{"compound": "tetragonal NbW₂", "space_group": "I4/mmm", "system": "(001) biaxial strain, ε = +0.8%", "method": "PET-MAD-S 1.6 (machine-learned potential)", "remark": "without LO-TO splitting", "maximum zone-center phonon frequency (no LO-TO splitting) [cm-1]": 229}